Relaxed structures from a DFT study of cyclo[CCHCHCHCH] adsorbed on Al/Cu-terminated η2-CuAl(001) (axes b < c < a)

They can include metastable forms and reference structures, such as a clean host or a free molecule. Learned potentials proposed many of the starting structures, and made any amorphous part.

A slab (Al60C5Cu55H4), relaxed in rev-vdW-DF2 with the first 80 atoms held:
124
Lattice="11.861 0 0 -5.7262 10.3872 0 0 0 27.5" pbc="T T F"
Al 3.222 1.439 6
Cu 5.719 1.651 6.026
Al -0.295 3.516 6
Cu 2.202 3.728 6.026
Al 8.048 5.594 6
Cu -1.315 5.806 6.026
Al 4.531 7.671 6
Cu 7.028 7.883 6.026
Al 1.013 9.749 6
Cu 3.511 9.961 6.026
Al 8.217 1.863 6.053
Al 4.699 3.94 6.053
Al 1.182 6.018 6.053
Al -2.335 8.095 6.053
Al 6.008 10.173 6.053
Cu 1.074 1.818 7.314
Cu 9.417 3.895 7.314
Cu 5.9 5.973 7.314
Cu 2.382 8.05 7.314
Cu -1.135 10.128 7.314
Cu 10.333 1.429 7.399
Cu 6.815 3.507 7.399
Cu 3.298 5.584 7.399
Cu -0.219 7.662 7.399
Cu -3.737 9.739 7.399
Al 5.745 1.694 8.638
Al 2.228 3.772 8.638
Al -1.29 5.849 8.638
Al 7.054 7.926 8.638
Al 3.536 10.004 8.638
Al 2.954 0.985 8.86
Al -0.563 3.063 8.86
Al 7.78 5.14 8.86
Al 4.263 7.217 8.86
Al 0.745 9.295 8.86
Al 0.163 0.276 9.083
Al 8.507 2.353 9.083
Al 4.989 4.431 9.083
Al 1.472 6.508 9.083
Al -2.046 8.586 9.083
Cu 7.436 0.541 10.321
Cu 3.919 2.618 10.321
Cu 0.401 4.696 10.321
Cu -3.116 6.773 10.321
Cu 5.227 8.851 10.321
Cu 4.834 0.152 10.406
Cu 1.317 2.229 10.406
Cu -2.201 4.307 10.406
Cu 6.143 6.384 10.406
Cu 2.625 8.462 10.406
Al 9.552 0.107 11.668
Cu 0.189 0.319 11.694
Al 2.686 0.531 11.72
Al 6.035 2.185 11.668
Cu 8.532 2.397 11.694
Al -0.832 2.608 11.72
Al 2.517 4.262 11.668
Cu 5.015 4.474 11.694
Al 7.512 4.686 11.72
Al -1 6.34 11.668
Cu 1.497 6.551 11.694
Al 3.995 6.763 11.72
Al -4.518 8.417 11.668
Cu -2.02 8.629 11.694
Al 0.477 8.841 11.72
Cu 7.404 0.486 12.982
Cu 3.886 2.564 12.982
Cu 0.369 4.641 12.982
Cu -3.148 6.718 12.982
Cu 5.195 8.796 12.982
Cu 4.802 0.097 13.067
Cu 1.284 2.175 13.067
Cu -2.233 4.252 13.067
Cu 6.111 6.33 13.067
Cu 2.593 8.407 13.067
Al 0.214 0.362 14.305
Al 8.557 2.44 14.305
Al 5.04 4.517 14.305
Al 1.523 6.595 14.305
Al -1.995 8.672 14.305
Al 2.282 3.842 14.529
Al -1.255 5.907 14.526
Al 7.089 8.008 14.529
Al 5.739 1.755 14.567
Al 3.593 10.028 14.567
Al -0.531 3.111 14.736
Al 7.807 5.192 14.736
Al 0.745 9.294 14.667
Al 2.96 1.055 14.766
Al 4.321 7.256 14.766
Cu 7.653 0.908 15.962
Cu 10.225 1.329 16.033
Cu 6.78 3.363 16.033
Cu 3.223 5.453 16.075
Cu -0.314 7.501 16.055
Cu -3.815 9.61 16.075
Cu 0.663 5.128 16.17
Cu -2.864 7.21 16.17
Cu 4.239 3.051 16.251
Cu 5.452 9.341 16.251
Al 0.59 1.006 17.106
Al 5.423 5.157 17.106
Al 1.905 7.255 17.108
Al -1.601 9.325 17.108
Cu 0.819 9.419 17.12
Cu -0.478 3.202 17.233
Cu 7.861 5.282 17.233
Cu 3.113 1.148 17.276
Al 2.015 3.382 17.298
Al -1.564 5.385 17.258
Cu 4.329 7.435 17.276
Al 6.815 7.552 17.298
Al 5.713 1.348 17.524
Al 8.853 2.939 17.496
Al 3.249 9.809 17.525
C 8.186 1.811 18.99
C 8.794 0.587 19.434
C 6.822 1.752 19.435
H 9.881 0.487 19.559
H 6.209 2.655 19.559
C 6.637 0.541 20.219
C 2.097 10.228 20.219
H 5.713 0.239 20.71
H 2.279 9.272 20.709

A slab (Al60C5Cu55H4), relaxed in rev-vdW-DF2 with the first 80 atoms held:
124
Lattice="11.861 0 0 -5.7262 10.3872 0 0 0 27.5" pbc="T T F"
Al 3.222 1.439 6
Cu 5.719 1.651 6.026
Al -0.295 3.516 6
Cu 2.202 3.728 6.026
Al 8.048 5.594 6
Cu -1.315 5.806 6.026
Al 4.531 7.671 6
Cu 7.028 7.883 6.026
Al 1.013 9.749 6
Cu 3.511 9.961 6.026
Al 8.217 1.863 6.053
Al 4.699 3.94 6.053
Al 1.182 6.018 6.053
Al -2.335 8.095 6.053
Al 6.008 10.173 6.053
Cu 1.074 1.818 7.314
Cu 9.417 3.895 7.314
Cu 5.9 5.973 7.314
Cu 2.382 8.05 7.314
Cu -1.135 10.128 7.314
Cu 10.333 1.429 7.399
Cu 6.815 3.507 7.399
Cu 3.298 5.584 7.399
Cu -0.219 7.662 7.399
Cu -3.737 9.739 7.399
Al 5.745 1.694 8.638
Al 2.228 3.772 8.638
Al -1.29 5.849 8.638
Al 7.054 7.926 8.638
Al 3.536 10.004 8.638
Al 2.954 0.985 8.86
Al -0.563 3.063 8.86
Al 7.78 5.14 8.86
Al 4.263 7.217 8.86
Al 0.745 9.295 8.86
Al 0.163 0.276 9.083
Al 8.507 2.353 9.083
Al 4.989 4.431 9.083
Al 1.472 6.508 9.083
Al -2.046 8.586 9.083
Cu 7.436 0.541 10.321
Cu 3.919 2.618 10.321
Cu 0.401 4.696 10.321
Cu -3.116 6.773 10.321
Cu 5.227 8.851 10.321
Cu 4.834 0.152 10.406
Cu 1.317 2.229 10.406
Cu -2.201 4.307 10.406
Cu 6.143 6.384 10.406
Cu 2.625 8.462 10.406
Al 9.552 0.107 11.668
Cu 0.189 0.319 11.694
Al 2.686 0.531 11.72
Al 6.035 2.185 11.668
Cu 8.532 2.397 11.694
Al -0.832 2.608 11.72
Al 2.517 4.262 11.668
Cu 5.015 4.474 11.694
Al 7.512 4.686 11.72
Al -1 6.34 11.668
Cu 1.497 6.551 11.694
Al 3.995 6.763 11.72
Al -4.518 8.417 11.668
Cu -2.02 8.629 11.694
Al 0.477 8.841 11.72
Cu 7.404 0.486 12.982
Cu 3.886 2.564 12.982
Cu 0.369 4.641 12.982
Cu -3.148 6.718 12.982
Cu 5.195 8.796 12.982
Cu 4.802 0.097 13.067
Cu 1.284 2.175 13.067
Cu -2.233 4.252 13.067
Cu 6.111 6.33 13.067
Cu 2.593 8.407 13.067
Al 0.214 0.362 14.305
Al 8.557 2.44 14.305
Al 5.04 4.517 14.305
Al 1.523 6.595 14.305
Al -1.995 8.672 14.305
Al 5.785 1.768 14.523
Al 2.262 3.833 14.538
Al -1.247 5.921 14.525
Al 7.121 7.961 14.534
Al 3.525 10.037 14.594
Al 2.977 1.027 14.749
Al -0.541 3.111 14.734
Al 4.281 7.237 14.72
Al 0.732 9.361 14.748
Al 7.833 5.18 14.756
Cu 10.259 1.289 16.029
Cu 5.466 9.237 15.992
Cu 6.73 3.374 16.059
Cu 3.206 5.435 16.082
Cu -0.297 7.523 16.064
Cu -3.851 9.596 16.081
Cu 7.696 0.988 16.198
Cu 4.163 3.051 16.18
Cu 0.663 5.132 16.189
Cu -2.862 7.218 16.194
Al 8.918 3.056 17.126
Al 5.442 5.188 17.086
Al 1.932 7.299 17.081
Al -1.631 9.293 17.114
Cu 3.01 1.115 17.247
Cu -0.488 3.186 17.224
Cu 4.382 7.397 17.174
Al 5.499 1.303 17.297
Al 1.943 3.299 17.273
Cu 7.867 5.319 17.264
Al -1.523 5.449 17.296
Cu 0.843 9.464 17.261
Al 0.461 0.801 17.366
Al 6.885 7.652 17.486
Al 3.316 9.794 17.59
C 4.62 9.612 19.087
C 11.528 0.043 19.328
C 5.013 8.293 19.397
H -0.387 1.117 19.548
H 4.345 7.426 19.464
C 6.43 8.255 19.728
C -4.995 9.596 19.768
H -4.008 9.931 20.086
H 6.958 7.42 20.193

A slab (Al60C5Cu55H4), relaxed in rev-vdW-DF2 with the first 80 atoms held:
124
Lattice="11.861 0 0 -5.7262 10.3872 0 0 0 27.5" pbc="T T F"
Al 3.222 1.439 6
Cu 5.719 1.651 6.026
Al -0.295 3.516 6
Cu 2.202 3.728 6.026
Al 8.048 5.594 6
Cu -1.315 5.806 6.026
Al 4.531 7.671 6
Cu 7.028 7.883 6.026
Al 1.013 9.749 6
Cu 3.511 9.961 6.026
Al 8.217 1.863 6.053
Al 4.699 3.94 6.053
Al 1.182 6.018 6.053
Al -2.335 8.095 6.053
Al 6.008 10.173 6.053
Cu 1.074 1.818 7.314
Cu 9.417 3.895 7.314
Cu 5.9 5.973 7.314
Cu 2.382 8.05 7.314
Cu -1.135 10.128 7.314
Cu 10.333 1.429 7.399
Cu 6.815 3.507 7.399
Cu 3.298 5.584 7.399
Cu -0.219 7.662 7.399
Cu -3.737 9.739 7.399
Al 5.745 1.694 8.638
Al 2.228 3.772 8.638
Al -1.29 5.849 8.638
Al 7.054 7.926 8.638
Al 3.536 10.004 8.638
Al 2.954 0.985 8.86
Al -0.563 3.063 8.86
Al 7.78 5.14 8.86
Al 4.263 7.217 8.86
Al 0.745 9.295 8.86
Al 0.163 0.276 9.083
Al 8.507 2.353 9.083
Al 4.989 4.431 9.083
Al 1.472 6.508 9.083
Al -2.046 8.586 9.083
Cu 7.436 0.541 10.321
Cu 3.919 2.618 10.321
Cu 0.401 4.696 10.321
Cu -3.116 6.773 10.321
Cu 5.227 8.851 10.321
Cu 4.834 0.152 10.406
Cu 1.317 2.229 10.406
Cu -2.201 4.307 10.406
Cu 6.143 6.384 10.406
Cu 2.625 8.462 10.406
Al 9.552 0.107 11.668
Cu 0.189 0.319 11.694
Al 2.686 0.531 11.72
Al 6.035 2.185 11.668
Cu 8.532 2.397 11.694
Al -0.832 2.608 11.72
Al 2.517 4.262 11.668
Cu 5.015 4.474 11.694
Al 7.512 4.686 11.72
Al -1 6.34 11.668
Cu 1.497 6.551 11.694
Al 3.995 6.763 11.72
Al -4.518 8.417 11.668
Cu -2.02 8.629 11.694
Al 0.477 8.841 11.72
Cu 7.404 0.486 12.982
Cu 3.886 2.564 12.982
Cu 0.369 4.641 12.982
Cu -3.148 6.718 12.982
Cu 5.195 8.796 12.982
Cu 4.802 0.097 13.067
Cu 1.284 2.175 13.067
Cu -2.233 4.252 13.067
Cu 6.111 6.33 13.067
Cu 2.593 8.407 13.067
Al 0.214 0.362 14.305
Al 8.557 2.44 14.305
Al 5.04 4.517 14.305
Al 1.523 6.595 14.305
Al -1.995 8.672 14.305
Al 2.268 3.845 14.523
Al -1.255 5.911 14.538
Al 7.097 7.998 14.525
Al 3.604 10.038 14.534
Al 5.734 1.727 14.595
Al 2.941 1.051 14.749
Al -0.54 3.104 14.749
Al 7.803 5.188 14.734
Al 0.763 9.315 14.72
Al 4.316 7.257 14.756
Cu 7.676 0.926 15.992
Cu 6.742 3.366 16.029
Cu 10.221 1.285 16.08
Cu 3.213 5.451 16.059
Cu -0.311 7.512 16.083
Cu -3.813 9.6 16.064
Cu 4.18 3.065 16.198
Cu 0.647 5.129 16.179
Cu -2.854 7.209 16.189
Cu 5.484 9.294 16.194
Al 0.579 0.983 17.113
Al 5.402 5.133 17.126
Al 1.925 7.264 17.087
Al -1.584 9.377 17.082
Cu -0.506 3.192 17.247
Cu 7.856 5.262 17.224
Cu 0.867 9.473 17.175
Cu 3.053 1.154 17.261
Al 1.983 3.38 17.297
Al -1.574 5.375 17.273
Cu 4.351 7.395 17.263
Al 6.822 7.526 17.296
Al 8.806 2.877 17.366
Al 3.369 9.729 17.484
Al 5.528 1.484 17.591
C 6.833 1.299 19.088
C 8.015 2.118 19.326
C 1.5 10.368 19.401
H 7.96 3.192 19.549
H 0.831 9.502 19.467
C 2.917 10.33 19.73
C 9.08 1.283 19.767
H 10.068 1.619 20.082
H 3.444 9.495 20.197

A slab (Al60C5Cu55H4), relaxed in rev-vdW-DF2 with the first 80 atoms held:
124
Lattice="11.861 0 0 -5.7262 10.3872 0 0 0 27.5" pbc="T T F"
Al 3.222 1.439 6
Cu 5.719 1.651 6.026
Al -0.295 3.516 6
Cu 2.202 3.728 6.026
Al 8.048 5.594 6
Cu -1.315 5.806 6.026
Al 4.531 7.671 6
Cu 7.028 7.883 6.026
Al 1.013 9.749 6
Cu 3.511 9.961 6.026
Al 8.217 1.863 6.053
Al 4.699 3.94 6.053
Al 1.182 6.018 6.053
Al -2.335 8.095 6.053
Al 6.008 10.173 6.053
Cu 1.074 1.818 7.314
Cu 9.417 3.895 7.314
Cu 5.9 5.973 7.314
Cu 2.382 8.05 7.314
Cu -1.135 10.128 7.314
Cu 10.333 1.429 7.399
Cu 6.815 3.507 7.399
Cu 3.298 5.584 7.399
Cu -0.219 7.662 7.399
Cu -3.737 9.739 7.399
Al 5.745 1.694 8.638
Al 2.228 3.772 8.638
Al -1.29 5.849 8.638
Al 7.054 7.926 8.638
Al 3.536 10.004 8.638
Al 2.954 0.985 8.86
Al -0.563 3.063 8.86
Al 7.78 5.14 8.86
Al 4.263 7.217 8.86
Al 0.745 9.295 8.86
Al 0.163 0.276 9.083
Al 8.507 2.353 9.083
Al 4.989 4.431 9.083
Al 1.472 6.508 9.083
Al -2.046 8.586 9.083
Cu 7.436 0.541 10.321
Cu 3.919 2.618 10.321
Cu 0.401 4.696 10.321
Cu -3.116 6.773 10.321
Cu 5.227 8.851 10.321
Cu 4.834 0.152 10.406
Cu 1.317 2.229 10.406
Cu -2.201 4.307 10.406
Cu 6.143 6.384 10.406
Cu 2.625 8.462 10.406
Al 9.552 0.107 11.668
Cu 0.189 0.319 11.694
Al 2.686 0.531 11.72
Al 6.035 2.185 11.668
Cu 8.532 2.397 11.694
Al -0.832 2.608 11.72
Al 2.517 4.262 11.668
Cu 5.015 4.474 11.694
Al 7.512 4.686 11.72
Al -1 6.34 11.668
Cu 1.497 6.551 11.694
Al 3.995 6.763 11.72
Al -4.518 8.417 11.668
Cu -2.02 8.629 11.694
Al 0.477 8.841 11.72
Cu 7.404 0.486 12.982
Cu 3.886 2.564 12.982
Cu 0.369 4.641 12.982
Cu -3.148 6.718 12.982
Cu 5.195 8.796 12.982
Cu 4.802 0.097 13.067
Cu 1.284 2.175 13.067
Cu -2.233 4.252 13.067
Cu 6.111 6.33 13.067
Cu 2.593 8.407 13.067
Al 0.214 0.362 14.305
Al 8.557 2.44 14.305
Al 5.04 4.517 14.305
Al 1.523 6.595 14.305
Al -1.995 8.672 14.305
Al 2.285 3.847 14.531
Al -1.254 5.904 14.537
Al 7.086 8.001 14.529
Al 5.73 1.734 14.596
Al 3.597 10.024 14.563
Al 0.76 9.324 14.742
Al 2.945 1.065 14.766
Al -0.526 3.112 14.75
Al 7.806 5.182 14.757
Al 4.325 7.252 14.765
Cu 7.678 0.918 15.95
Cu 10.255 1.294 16.057
Cu 6.743 3.346 16.104
Cu 3.229 5.453 16.08
Cu -0.302 7.504 16.061
Cu -3.831 9.613 16.055
Cu 0.684 5.133 16.184
Cu -2.864 7.219 16.166
Cu 5.474 9.329 16.246
Cu 4.234 3.064 16.266
Al 8.962 3.113 17.046
Al -1.62 9.339 17.046
Al 0.617 1.011 17.125
Al 5.427 5.182 17.124
Al 1.917 7.251 17.133
Cu 0.827 9.423 17.212
Cu 3.121 1.141 17.281
Cu -0.452 3.226 17.26
Al 2.029 3.377 17.313
Cu 7.88 5.317 17.262
Al -1.496 5.492 17.32
Cu 4.344 7.421 17.278
Al 6.824 7.568 17.314
Al 3.316 9.732 17.509
Al 5.653 1.369 17.567
C 6.801 0.355 18.908
H 8.843 1.344 19.126
C 8.265 0.416 19.22
H -0.463 9.406 19.813
C 0.58 9.729 19.773
C 2.781 9.907 20.32
C 1.608 9.23 20.618
H 3.747 9.77 20.807
H 1.49 8.442 21.36

A slab (Al60C5Cu55H4), relaxed in rev-vdW-DF2 with the first 80 atoms held:
124
Lattice="11.861 0 0 -5.7262 10.3872 0 0 0 27.5" pbc="T T F"
Al 3.222 1.439 6
Cu 5.719 1.651 6.026
Al -0.295 3.516 6
Cu 2.202 3.728 6.026
Al 8.048 5.594 6
Cu -1.315 5.806 6.026
Al 4.531 7.671 6
Cu 7.028 7.883 6.026
Al 1.013 9.749 6
Cu 3.511 9.961 6.026
Al 8.217 1.863 6.053
Al 4.699 3.94 6.053
Al 1.182 6.018 6.053
Al -2.335 8.095 6.053
Al 6.008 10.173 6.053
Cu 1.074 1.818 7.314
Cu 9.417 3.895 7.314
Cu 5.9 5.973 7.314
Cu 2.382 8.05 7.314
Cu -1.135 10.128 7.314
Cu 10.333 1.429 7.399
Cu 6.815 3.507 7.399
Cu 3.298 5.584 7.399
Cu -0.219 7.662 7.399
Cu -3.737 9.739 7.399
Al 5.745 1.694 8.638
Al 2.228 3.772 8.638
Al -1.29 5.849 8.638
Al 7.054 7.926 8.638
Al 3.536 10.004 8.638
Al 2.954 0.985 8.86
Al -0.563 3.063 8.86
Al 7.78 5.14 8.86
Al 4.263 7.217 8.86
Al 0.745 9.295 8.86
Al 0.163 0.276 9.083
Al 8.507 2.353 9.083
Al 4.989 4.431 9.083
Al 1.472 6.508 9.083
Al -2.046 8.586 9.083
Cu 7.436 0.541 10.321
Cu 3.919 2.618 10.321
Cu 0.401 4.696 10.321
Cu -3.116 6.773 10.321
Cu 5.227 8.851 10.321
Cu 4.834 0.152 10.406
Cu 1.317 2.229 10.406
Cu -2.201 4.307 10.406
Cu 6.143 6.384 10.406
Cu 2.625 8.462 10.406
Al 9.552 0.107 11.668
Cu 0.189 0.319 11.694
Al 2.686 0.531 11.72
Al 6.035 2.185 11.668
Cu 8.532 2.397 11.694
Al -0.832 2.608 11.72
Al 2.517 4.262 11.668
Cu 5.015 4.474 11.694
Al 7.512 4.686 11.72
Al -1 6.34 11.668
Cu 1.497 6.551 11.694
Al 3.995 6.763 11.72
Al -4.518 8.417 11.668
Cu -2.02 8.629 11.694
Al 0.477 8.841 11.72
Cu 7.404 0.486 12.982
Cu 3.886 2.564 12.982
Cu 0.369 4.641 12.982
Cu -3.148 6.718 12.982
Cu 5.195 8.796 12.982
Cu 4.802 0.097 13.067
Cu 1.284 2.175 13.067
Cu -2.233 4.252 13.067
Cu 6.111 6.33 13.067
Cu 2.593 8.407 13.067
Al 0.214 0.362 14.305
Al 8.557 2.44 14.305
Al 5.04 4.517 14.305
Al 1.523 6.595 14.305
Al -1.995 8.672 14.305
Al 5.765 1.759 14.537
Al -1.252 5.927 14.517
Al 7.086 8.008 14.539
Al 3.583 10.077 14.526
Al 2.264 3.817 14.564
Al 2.97 0.987 14.667
Al -0.526 3.11 14.789
Al 7.817 5.201 14.756
Al 4.297 7.282 14.773
Al 0.778 9.346 14.753
Cu 6.729 3.384 16.047
Cu 10.275 1.281 16.059
Cu 3.214 5.463 16.078
Cu -0.297 7.53 16.065
Cu -3.853 9.623 16.102
Cu 7.689 0.98 16.159
Cu 4.182 3.099 16.195
Cu 0.669 5.128 16.179
Cu -2.864 7.228 16.168
Cu 5.489 9.313 16.223
Al 8.926 3.087 17.043
Cu 3.056 1.158 17.083
Al 5.419 5.16 17.13
Al -1.621 9.326 17.088
Al 1.884 7.22 17.154
Al 5.515 1.329 17.304
Cu -0.499 3.238 17.276
Cu 7.884 5.307 17.265
Al -1.503 5.505 17.311
Cu 4.351 7.386 17.278
Al 6.831 7.552 17.325
Cu 0.84 9.46 17.266
Al 3.312 9.646 17.319
Al 0.545 0.901 17.422
Al 2.067 3.507 17.454
C 0.487 2.167 18.982
C 1.691 2.936 19.445
H 2.642 2.417 19.616
H 10.22 2.452 19.583
C -0.609 2.802 19.627
C 1.229 3.926 20.385
C -0.147 3.856 20.478
H 1.875 4.612 20.931
H -0.784 4.493 21.091
